DFT results

formula & system & theory & remark & result \\
\hline
V_O near the interface of orthorhombic Hf$_{0.5}$Zr$_{0.5}$O$_{2}$ with its (100) face on amorphous Al$_{2}$O$_{3}$ & d = 5.9 Å from interface 1 into the orthorhombic Hf$_{0.5}$Zr$_{0.5}$O$_{2}$ layer, nearest neighbours 1 Hf, 2 Zr & HSE06 & one site in one model; a metastable level; this method missed its lab check & ε(+1/0) above the valence band of orthorhombic-phase Hf$_{0.5}$Zr$_{0.5}$O$_{2}$ 4.13 eV; (+1/0) charge transition level relative to the o-Hf$_{0.5}$Zr$_{0.5}$O$_{2}$ CBM, measured downward 1.43 eV; (+1/0) charge transition level above the a-Al$_{2}$O$_{3}$ VBM 3.92 eV; separation between the amorphous Al$_{2}$O$_{3}$ conduction-band edge and the +1/0 trap level, E$_{C}$ − E$_{t}$ 1.52 eV; ε(0/-1) above the valence band of orthorhombic-phase Hf$_{0.5}$Zr$_{0.5}$O$_{2}$ 5.09 eV; (0/-1) charge transition level relative to the o-Hf$_{0.5}$Zr$_{0.5}$O$_{2}$ CBM, measured downward 0.48 eV \\
Si substituting for Hf near the interface of orthorhombic-phase Hf$_{0.5}$Zr$_{0.5}$O$_{2}$(100) on amorphous SiO$_{2}$ & at a depth of 6.3 Å inside the orthorhombic Hf$_{0.5}$Zr$_{0.5}$O$_{2}$, measured from interface 1, with 7 O nearest neighbours & HISS & one site in one model; a metastable level in HSE06; involves a charge at which the stack's own anions bond to each other; the same calculation in HSE06 missed its lab check & ε(+2/+1) above the valence band of orthorhombic-phase Hf$_{0.5}$Zr$_{0.5}$O$_{2}$ 1.88 eV \\